Li4AgI5 in R3m / GGA-PBEsol / enthalpy of formation -1.17 eV per atom
Ti6Rh2Mn3Co in I4mm / MACE-MPA-0 (machine-learned potential) / enthalpy of formation -0.53 eV per atom
BaSrI2Br2 in Pmn21 / rev-vdW-DF2 (remark: doubtful: it includes the strain energy of another functional's geometry) / enthalpy of formation -2.31 eV per atom
MgScIrPt in F-43m / SCAN+rVV10 / enthalpy of formation -1.05 eV per atom
BaSrGe4P4 in P2/m / r2SCAN+rVV10 / enthalpy of formation -0.46 eV per atom
AlPSiSe in P3m1 / PBEsol+D3(BJ) / enthalpy of formation -0.33 eV per atom
LiNaAl2S4 in I-4 / vdW-DF-cx (remark: doubtful: it relaxed to a cell whose proportions differ from the given one's by over 8%) / enthalpy of formation -1.43 eV per atom
Sc2Pt4ZnCd in Cmmm / r²SCAN / enthalpy of formation -0.99 eV per atom
NaAgCaSnS4 in I-4 / MACE-MPA-0 (machine-learned potential) / enthalpy of formation -0.89 eV per atom
ZrPt2S3Se3 in P3m1 / r2SCAN+D3(BJ) / enthalpy of formation -0.84 eV per atom
Ru4PdSi5 in P4/mmm / r²SCAN / enthalpy of formation -0.54 eV per atom
Ta2Ti2Ir3Rh in Fmmm / MACE-MPA-0 (machine-learned potential) / enthalpy of formation -0.66 eV per atom
Zn2HgSeTe2 in Cm / r²SCAN / enthalpy of formation -0.49 eV per atom
MgHf3N in Pm-3m / r²SCAN / enthalpy of formation -0.74 eV per atom
GeSiN2O in Cm / RPA@r2SCAN / enthalpy of formation -1.17 eV per atom
Ca4SSe2Te in P-4m2 / PET-OMAD-S (machine-learned potential) / enthalpy of formation -1.70 eV per atom
Sc4La in I4/m / PET-MAD-S 1.6 (machine-learned potential) / enthalpy of formation 0.09 eV per atom
HfRuRhGa in F-43m / MS0 / enthalpy of formation -0.93 eV per atom
HfZrMoRh in P4mm / PET-OMat-S (machine-learned potential) / enthalpy of formation -0.48 eV per atom
BaGeTe2 in R-3m / rSCAN (remark: doubtful: it includes the strain energy of another functional's geometry) / enthalpy of formation -0.90 eV per atom
SrRuIrSi2 in I-4m2 / HSE (remark: doubtful: it includes the strain energy of another functional's geometry) / enthalpy of formation -0.91 eV per atom
Y3Lu3Al2O2 in Fmmm / DFT-LDA (remark: doubtful: it includes the strain energy of another functional's geometry) / enthalpy of formation -1.54 eV per atom
CuIn4 in Pm-3m / rev-vdW-DF2 / enthalpy of formation 0.14 eV per atom
HfZrTaN3 in C2/c / GGA-PBEsol / enthalpy of formation -1.63 eV per atom